First-principles data

compound, space group, theory, remark, result
Ta4FeAs, P4/mcc, DFT-r2SCAN, -, ⟨μ_spin(Fe)⟩ including induced moments 0.16 μ_B
Cu3(PO4)2, R3, r²SCAN+U, "Some of its fitted couplings may be false, so none of these values can be relied on", ⟨μ_spin(Cu)⟩ including induced moments 1 μ_B